Computed values

In2 Pd8 Se1 [P4/mmm] (r2SCAN-relaxed structure) was studied in r2SCAN + SOC + Boltzmann transport with a constant mean free path (remark: not checked against measurements), where its relative resistivity change in a transverse magnetic field (orbital effect, averaged over three axes, B times mean free path of 100 T nm) equals 1.8 %, its relative resistivity change in a transverse magnetic field (orbital effect, averaged over three axes, B times mean free path of 1000 T nm) equals 44 %, its longitudinal orbital magnetoresistance Δρ/ρ at Bℓ = 100 T nm, averaged over three axes equals 0.57 % and its longitudinal orbital magnetoresistance Δρ/ρ at Bℓ = 1000 T nm, averaged over three axes equals 14 %.

Ba3 Sn5 [Cmcm] (r2SCAN-optimized geometry with lattice parameters b < a < c) was studied in r2SCAN + SOC + Boltzmann transport with a constant mean free path (remark: not checked against measurements), where its relative resistivity change in a transverse magnetic field (orbital effect, averaged over three axes, B times mean free path of 100 T nm) equals 3.2 %, its relative resistivity change in a transverse magnetic field (orbital effect, averaged over three axes, B times mean free path of 1000 T nm) equals 86 %, its longitudinal orbital magnetoresistance Δρ/ρ at Bℓ = 100 T nm, averaged over three axes equals 1.3 % and its longitudinal orbital magnetoresistance Δρ/ρ at Bℓ = 1000 T nm, averaged over three axes equals 25 %.